DFT results

CoNi2Cu (R-3m) by DFT-r2SCAN -> elastic constant (C11) 377 GPa, elastic constant (C12) 144 GPa, elastic constant (C13) 110 GPa, elastic constant (C33) 366 GPa, elastic constant (C44) 67.9 GPa, elastic constant (C14) 37.7 GPa